WC predicts that silver indium sulfide (AgInS2) [R-3m, rhombohedral] has a density of electronic states g(E) within roughly 0.2 eV on either side of the Fermi level of 0.200 states/eV per atom and a ⟨vF⟩ of 3.469 10⁵ m/s.
LDA gives Cd4SSe2Te [P4mm] a density of electronic states g(E) within roughly 0.2 eV on either side of the Fermi level of 0.251 states/eV per atom.
HSE06 predicts that V3Ru [Immm, orthorhombic] has a density of electronic states g(E) within roughly 0.2 eV on either side of the Fermi level of 0.467 states/eV per atom and a ⟨vF⟩ of 5.261 10⁵ m/s.
WC gives Ti2InSi [P4/mmm, tetragonal] a density of electronic states g(E) within roughly 0.2 eV on either side of the Fermi level of 0.578 states/eV per atom.